DFT results

Formula	System	Method	Remark	Result
Mo-site Ti in amorphous MoN	mean of the per-site values	PBEsol on r2SCAN geometries	not checked against measurements; a learned potential made the glass	E_sub with μ_Ti and μ_Mo set to the bulk elements -2.09 eV
single In-for-Co substitution 3.8 Å under the terminating Si plane of CoSi2(111)	-	RPBE on rescaled rev-vdW-DF2 geometries	the same calculation in rev-vdW-DF2 missed its lab check on pure metals; the thin clean slab is slightly more stable with its upper planes slid; metastable, as a structure with a displaced host atom lies lower	ΔE for host + InH3(g) → host with In replacing one Co + 3/2 H2(g) + Co(s, ferromagnetic) 2.29 eV
one C atom filling a single Al vacancy 4.1 Å beneath the Al/Co-terminated (110) facet of CoAl	off-site relaxation of C	r2SCAN+rVV10 on rescaled rev-vdW-DF2 geometries	the same calculation in rev-vdW-DF2 missed its lab check on pure metals; the slab may have a lower magnetic state	substitution energy of C for Al (C referenced to gas-phase CH4 minus 2 H2, Al to solid Al) 5.51 eV
substitutional Mn impurity at a lattice site 4.6 Å beneath the (110) surface of Ta	-	rev-vdW-DF2	this method missed its lab check on pure metals; a lower magnetic state may have been missed	substitution energy E_sub (references: gas-phase Mn atom, bulk solid Ta) -3.98 eV
substitutional Cu impurity at a lattice site 4.7 Å beneath the (111) surface of Al	-	r2SCAN+rVV10 on rescaled rev-vdW-DF2 geometries	the same calculation in rev-vdW-DF2 missed its lab check on pure metals	formation energy of substitutional Cu on the Al site (referenced to the elemental solids) -0.01 eV
Si-terminated (112) slab of tetragonal MoSi2 with Sn substituted at one Si site 4.4 Å below the surface	-	rev-vdW-DF2	this method missed its lab check on pure metals	substitution energy referenced to solid α-Sn and solid Si 1.79 eV
substitutional Hf at the Cu site 3.5 Å below the Al-terminated θ-CuAl2(001) surface	-	rev-vdW-DF2	this method missed its lab check on pure metals; a host atom moved far off its site; metastable, as a structure with a displaced host atom lies lower	formation energy of substitutional Hf on the Cu site (referenced to the elemental solids) 1.64 eV
substitutional Mn impurity at a lattice site 4.2 Å beneath the (0001) surface of Ru	-	rev-vdW-DF2	this method missed its lab check on pure metals	substitution energy E_sub (references: gas-phase Mn atom, bulk solid Ru) -3.85 eV
single As-for-Ni substitution 4.3 Å under the terminating Al plane of NiAl(100)	-	RPBE on rescaled rev-vdW-DF2 geometries	the same calculation in rev-vdW-DF2 missed its lab check on pure metals; the clean slab may be magnetic	ΔE for host + AsH3(g) → host with As replacing one Ni + 3/2 H2(g) + Ni(s, ferromagnetic) 2.30 eV
single Sn-for-Nb substitution 4.1 Å under the terminating Si plane of NbSi2(10-12)	-	rev-vdW-DF2	this method missed its lab check on pure metals	substitution energy referenced to solid α-Sn and solid Nb 4.51 eV
Ta-site Pd in amorphous Ta2N	mean of the per-site values	PBEsol on r2SCAN geometries	not checked against measurements; a learned potential made the glass	E_sub with μ_Pd and μ_Ta set to the bulk elements 1.30 eV
Si-terminated C54-TiSi2(111) with one Ti atom 4.7 Å below the surface replaced by Ag	indexed with a < b < c	r2SCAN+rVV10 on rescaled rev-vdW-DF2 geometries	the same calculation in rev-vdW-DF2 missed its lab check on pure metals; the clean surface is partly reconstructed	formation energy of substitutional Ag on the Ti site (referenced to the elemental solids) 3.74 eV
one Br atom filling a single Al vacancy 4.3 Å beneath the Al/Rh-terminated (110) facet of RhAl	-	rev-vdW-DF2	this method missed its lab check on pure metals	substitution energy of Br for Al (Br referenced to gas-phase HBr minus ½ H2, Al to solid Al) 5.84 eV
substitutional Pt impurity at a lattice site 3.8 Å beneath the (100) surface of Ir	-	RPBE on rescaled rev-vdW-DF2 geometries	the same calculation in rev-vdW-DF2 missed its lab check on pure metals; the real surface reconstructs, unlike this one	formation energy of substitutional Pt on the Ir site (referenced to the elemental solids) 0.18 eV
P substituting for one Rh atom 2.2 Å beneath the stepped Rh(211) surface	-	RPBE on rescaled rev-vdW-DF2 geometries	the same calculation in rev-vdW-DF2 missed its lab check on pure metals	substitution energy of P for Rh (P referenced to gas-phase PH3 minus 3/2 H2, Rh to solid Rh) -0.39 eV; E_segr from a like site at 4.5 Å depth to this site (negative if exothermic) -0.50 eV
substitutional Br at a top-layer Si site of Ni/Si-terminated NiSi(111)	crystal axes b, a, c in order of increasing length	r2SCAN+rVV10 on rescaled rev-vdW-DF2 geometries	the same calculation in rev-vdW-DF2 missed its lab check on pure metals; metastable, as the impurity lies lower away from the site	substitution energy of Br for Si (Br referenced to gas-phase HBr minus ½ H2, Si to solid Si) -0.07 eV; E_segr from a like site at 4.9 Å depth to this site (negative if exothermic) -3.49 eV